crystal; symmetry; case; functional; result
ZnCrPO₅; No. 2; neutral Li interstitial defect, supercell of 32 atoms; PBEsol+DMFT; "maximum long-time d-shell magnetic moment in the paramagnetic phase 3.858 μ_B; largest instantaneous d-shell magnetic moment 3.922 μ_B"
Rh₄Zn₃Sb(100) surface; No. 139; 10.8 Å thick layer; DFT (LDA); workfunction 4.7 eV